{"formula": "TaCu₂LiTe₄", "sg": "P4̄2m, tetragonal", "case": "(001) surface", "xc": "r2SCAN+rVV10", "remark": "may be polar", "surface energy σ [J m⁻²]": 0.49}
{"formula": "Pa₃ThC₄", "sg": "P4/mmm, tetragonal", "case": "(001) surface", "xc": "r2SCAN+rVV10", "surface energy σ [J m⁻²]": 1.22}
{"formula": "AlLu₃N", "sg": "Pm3̄m, cubic", "case": "(211) surface", "xc": "r2SCAN", "surface energy σ [J m⁻²]": 1.65}
{"formula": "Mg4Se3S", "sg": "Pm-3m", "case": "(210) surface", "xc": "r2SCAN+rVV10", "surface energy σ [J m⁻²]": 0.74}
{"formula": "WNb₄CN₄", "sg": "Amm2, orthorhombic", "case": "(011) surface", "xc": "r2SCAN", "surface energy σ [J m⁻²]": 3.31}
{"formula": "RuCd₈Cu₁₆Si₇Te₈S₂₄", "sg": "Cm, monoclinic", "case": "(111) surface", "xc": "r2SCAN", "remark": "may be polar", "surface energy σ [J m⁻²]": 0.44}
{"formula": "Sc4C3", "sg": "I-43d", "case": "(310) surface", "xc": "r2SCAN+rVV10", "remark": "may be polar", "surface energy σ [J m⁻²]": 2.17}
{"formula": "CuRhMg₂Sb₂", "sg": "P4̄m2, tetragonal", "case": "(100) surface", "xc": "r2SCAN", "surface energy σ [J m⁻²]": 1.02}